{"compound": "K₃NaSi₄", "space_group": "P2₁/c, no. 14", "method": "DFT-r2SCAN", "electron polaron mass [m₀]": 1.1}
{"compound": "Lu₂W₃O₁₂", "space_group": "C2/c, no. 15", "method": "DFT-r2SCAN", "electron polaron mass [m₀]": 15}
{"compound": "LaAsO3", "space_group": "P21/m", "method": "DFT-r2SCAN", "electron polaron mass [m₀]": 2.4}
{"compound": "Ca4LaO(BO3)3", "space_group": "Cm", "method": "DFT-r2SCAN", "electron polaron mass [m₀]": 2.1}
{"compound": "Sr₂Ta₂O₇", "space_group": "Fd-3m, no. 227", "method": "DFT-r2SCAN", "electron polaron mass [m₀]": 1.6}
{"compound": "Au₂In₂Se₃S", "space_group": "C2, no. 5", "method": "r2SCAN+rVV10 and r2SCAN", "electron polaron mass [m₀]": 0.55}
{"compound": "Bi₂Hg₃S₂Cl₈", "space_group": "C2/m, no. 12", "method": "r2SCAN+rVV10 and r2SCAN", "electron polaron mass [m₀]": 5.8}
{"compound": "Na4Zr2Si3O12", "space_group": "R-3c", "method": "DFT-r2SCAN", "electron polaron mass [m₀]": 1.1}
{"compound": "Ga₃AlP₄", "space_group": "P-43m, no. 215", "method": "DFT-r2SCAN", "electron polaron mass [m₀]": 0.41}
{"compound": "Ruddlesden-Popper Sr₂HfO₄", "method": "DFT-r2SCAN", "electron polaron mass [m₀]": 1.6}
{"compound": "Rb2CdCl4", "space_group": "I4/mmm", "method": "r2SCAN+rVV10 and r2SCAN", "electron polaron mass [m₀]": 2.1}
{"compound": "L-SbOF", "space_group": "Pnma", "method": "r2SCAN+rVV10 and r2SCAN", "electron polaron mass [m₀]": 1.9, "hole-polaron mass m_pol [m₀]": 3.2}
{"compound": "Ge₃TeSe₂", "space_group": "P3m1, no. 156", "method": "r2SCAN+rVV10 and r2SCAN", "electron polaron mass [m₀]": 0.23}
{"compound": "Ba₅Dy₈Zn₄O₂₁", "space_group": "I4/m, no. 87", "method": "DFT-r2SCAN", "electron polaron mass [m₀]": 8.1}
{"compound": "AgBiSF₂", "space_group": "Cmcm, no. 63", "method": "DFT-r2SCAN", "electron polaron mass [m₀]": 1.5}
{"compound": "Ca₃Al₂As₄", "space_group": "C2/c, no. 15", "method": "DFT-r2SCAN", "electron polaron mass [m₀]": 1.5}
{"compound": "BaLaAuSeS₂", "space_group": "Cmcm, no. 63", "method": "r2SCAN+rVV10 and r2SCAN", "electron polaron mass [m₀]": 1.5}
{"compound": "Sr₃P₃N₇", "space_group": "P2/c, no. 13", "method": "DFT-r2SCAN", "electron polaron mass [m₀]": 3.4}
{"compound": "Zn(HSeO₃)₂·2H₂O", "space_group": "P2₁/c, no. 14", "method": "r2SCAN+rVV10 and r2SCAN", "electron polaron mass [m₀]": 7.9}
{"compound": "HfSn(BO₃)₂", "space_group": "R-3, no. 148", "method": "DFT-r2SCAN", "electron polaron mass [m₀]": 3.8}
{"compound": "SnGeOF₂", "space_group": "C2/m, no. 12", "method": "r2SCAN+rVV10 and r2SCAN", "electron polaron mass [m₀]": 3.0}
{"compound": "Tl₂O", "space_group": "R-3m, no. 166", "method": "r2SCAN+rVV10 and r2SCAN", "electron polaron mass [m₀]": 0.19}
{"compound": "BiO₂", "space_group": "Pmc2₁, no. 26", "method": "DFT-r2SCAN", "electron polaron mass [m₀]": 2.5}
{"compound": "AsS₂", "space_group": "C2, no. 5", "method": "r2SCAN+rVV10 and r2SCAN", "electron polaron mass [m₀]": 1.3}
{"compound": "perovskite CaZrS3", "space_group": "Pnma", "method": "DFT-r2SCAN", "electron polaron mass [m₀]": 0.75}
{"compound": "YInSe₂", "space_group": "R-3m, no. 166", "method": "r2SCAN+rVV10 and r2SCAN", "electron polaron mass [m₀]": 1.4}
{"compound": "Cu₂P₇", "space_group": "C2/m, no. 12", "method": "DFT-r2SCAN", "electron polaron mass [m₀]": 0.87}
{"compound": "MgNiO₃", "space_group": "R-3, no. 148", "method": "r2SCAN+U", "electron polaron mass [m₀]": 9.1, "hole-polaron mass m_pol [m₀]": 7.2}
{"compound": "Pb₂Fe(CN)₆", "space_group": "P-3, no. 147", "method": "r2SCAN+rVV10 and r2SCAN", "electron polaron mass [m₀]": 7.7}
{"compound": "MgAl₂Se₄", "space_group": "I-4, no. 82", "method": "r2SCAN+rVV10 and r2SCAN", "electron polaron mass [m₀]": 0.46}
{"compound": "YPS", "space_group": "Pnma", "method": "DFT-r2SCAN", "electron polaron mass [m₀]": 0.37}
{"compound": "SrCuPS₄", "space_group": "I-4, no. 82", "method": "r2SCAN+rVV10 and r2SCAN", "electron polaron mass [m₀]": 6.3}